sinoite (Si2N2O), chromium replacing silicon (CrSi), charge -1, spin 3/2, about C1 symmetry, nucleus: Cr with 1 O at 1.84 Å and 3 N at 1.91 to 1.92 Å, part of the defect and with the most spin by HSE (remark: transition-metal guests' couplings missed their lab check; the orbital term is left out, and may be large) -> Fermi contact hyperfine coupling of ⁵³Cr 24.3 MHz, axial part (A∥ − A_iso)/2 of the ⁵³Cr hyperfine tensor -3.55 MHz